Computed values

1. Sc₂NS (P6₃/mmc): r2SCAN density of states within about 0.2 eV of the Fermi level 0.398 states/eV per atom